compound  symmetry  theory  result
SnAgMg₆  P4/mmm  r2SCAN  Vzz(Ag) -1.89 ×10²¹ V/m²; EFG asymmetry (Ag) 0.00; Vzz(Sn) 7.45 ×10²¹ V/m²; EFG asymmetry (Sn) 0.00
C7H7BrOS  P212121  r2SCAN+rVV10  Vzz(O) 16.3 ×10²¹ V/m²; EFG asymmetry (O) 0.28; absolute value of the nuclear quadrupole coupling constant of oxygen 10.1 MHz; frequency of the uppermost O NQR line 2.99 MHz; Vzz(S) -19.2 ×10²¹ V/m²; EFG asymmetry (S) 0.27
TlNb3VCl11  Pnma  r2SCAN+U  Vzz(Tl) 2.82 ×10²¹ V/m²; EFG asymmetry (Tl) 0.40; Vzz(V) 0.57 ×10²¹ V/m²; EFG asymmetry (V) 0.32; absolute value of the nuclear quadrupole coupling constant of vanadium 0.718 MHz; frequency of the uppermost V NQR line 0.152 MHz
TlCsB₂Cl₈  R-3  r2SCAN+rVV10  Vzz(B) -0.065 ×10²¹ V/m²; EFG asymmetry (B) 0.00; absolute value of the nuclear quadrupole coupling constant of boron 0.064 MHz; frequency of the uppermost B NQR line 0.032 MHz
BiPbKSe₃  P2₁/m  r2SCAN+rVV10  Vzz(K) -1.19 ×10²¹ V/m²; EFG asymmetry (K) 0.01; absolute value of the nuclear quadrupole coupling constant of potassium 1.73 MHz; frequency of the uppermost K NQR line 0.864 MHz; Vzz(Pb) -5.54 ×10²¹ V/m²; EFG asymmetry (Pb) 0.89
Al₄Cr  I4/m  r2SCAN  Vzz(Cr) 2.46 ×10²¹ V/m²; EFG asymmetry (Cr) 0.00; absolute value of the nuclear quadrupole coupling constant of chromium 8.92 MHz; frequency of the uppermost Cr NQR line 4.46 MHz; Vzz(Al) 1.24 ×10²¹ V/m²; EFG asymmetry (Al) 0.76
Zn₆YBa₂  P6/mmm  r2SCAN  Vzz(Ba) 4.88 ×10²¹ V/m²; EFG asymmetry (Ba) 0.00; absolute value of the nuclear quadrupole coupling constant of barium 27.8 MHz; frequency of the uppermost Ba NQR line 13.9 MHz; Vzz(Y) -4.25 ×10²¹ V/m²; EFG asymmetry (Y) 0.00
Cu₂Ce₂O₂TeSe  P4mm  r2SCAN  Vzz(Cu) 0.82 ×10²¹ V/m²; EFG asymmetry (Cu) 0.36; absolute value of the nuclear quadrupole coupling constant of copper 4.38 MHz; frequency of the uppermost Cu NQR line 2.24 MHz; Vzz(O) -0.60 ×10²¹ V/m²; EFG asymmetry (O) 0.45
SnNi₉V₂  P4/mmm  r2SCAN  Vzz(V) 0.69 ×10²¹ V/m²; EFG asymmetry (V) 0.00; absolute value of the nuclear quadrupole coupling constant of vanadium 0.865 MHz; frequency of the uppermost V NQR line 0.185 MHz; Vzz(Sn) 1.86 ×10²¹ V/m²; EFG asymmetry (Sn) 0.00
GaPd₃Mg₂  Cmmm  r2SCAN  Vzz(Ga) -0.55 ×10²¹ V/m²; EFG asymmetry (Ga) 0.02; absolute value of the nuclear quadrupole coupling constant of gallium 2.27 MHz; frequency of the uppermost Ga NQR line 1.13 MHz
LaSeS  P4/nmm  r2SCAN  Vzz(S) -2.95 ×10²¹ V/m²; EFG asymmetry (S) 0.00; absolute value of the nuclear quadrupole coupling constant of sulfur 4.95 MHz; frequency of the uppermost S NQR line 2.47 MHz
Ga₃AgY  I4mm  r2SCAN  Vzz(Y) 4.84 ×10²¹ V/m²; EFG asymmetry (Y) 0.00; Vzz(Ag) -4.58 ×10²¹ V/m²; EFG asymmetry (Ag) 0.00